Rb3GaSe3 [#12]; r2SCAN+rVV10; splitting of the top two valence bands: 0.04 eV
Sm2Si2O7 [P-1]; r²SCAN; splitting of the top two valence bands: 0.00 eV
Rb2LiAlBi2 [#72]; r2SCAN+rVV10; splitting of the top two valence bands: 0.01 eV
CsCuZrSeS2 [Cmcm]; r2SCAN+rVV10; splitting of the top two valence bands: 0.31 eV
C14H17BF2N4 [P-1]; r2SCAN+rVV10; splitting of the top two valence bands: 0.10 eV
Cs3NaMo2S8 [#164]; r2SCAN+rVV10; splitting of the top two valence bands: 0.02 eV
BaGa4Sb2O12 [I4/m]; r²SCAN; splitting of the top two valence bands: 0.12 eV
InSnS3 [#162]; r2SCAN+rVV10; splitting of the top two valence bands: 0.69 eV
Tl5ScS4 [#12]; r2SCAN+rVV10; splitting of the top two valence bands: 0.26 eV
Tl3Sm2HoTe6 [#12]; r2SCAN+rVV10; splitting of the top two valence bands: 0.91 eV
KNa2P [Pmmn]; r2SCAN+rVV10; splitting of the top two valence bands: 0.00 eV
Hg2Cr2O8·H2O [#15]; r2SCAN+rVV10; splitting of the top two valence bands: 0.00 eV
Ag2ZnSiTe4 [I-42m]; r2SCAN+rVV10; splitting of the top two valence bands: 0.00 eV
AgInHfS4 [Imma]; r²SCAN; splitting of the top two valence bands: 0.00 eV
La2GeWO8 [I-4]; r²SCAN; splitting of the top two valence bands: 0.00 eV
Ca2Hf7O16 [R-3]; r²SCAN; splitting of the top two valence bands: 0.16 eV
Cs2AgAuH6 [#139]; r²SCAN; splitting of the top two valence bands: 1.00 eV
Rb7NbAs4 [#31]; r2SCAN+rVV10; splitting of the top two valence bands: 0.02 eV
Ra2Al2O5 [#46]; r²SCAN; splitting of the top two valence bands: 0.00 eV
Ba3In2As4 [#15]; r2SCAN+rVV10; splitting of the top two valence bands: 0.24 eV
RbAgTmCl5 [#15]; r2SCAN+rVV10; splitting of the top two valence bands: 0.10 eV
C22H14 [P21]; r2SCAN+rVV10; splitting of the top two valence bands: 0.37 eV
C13H8F2O [#15]; r2SCAN+rVV10; splitting of the top two valence bands: 0.00 eV
olivine Er2ZnS4; r²SCAN; splitting of the top two valence bands: 0.00 eV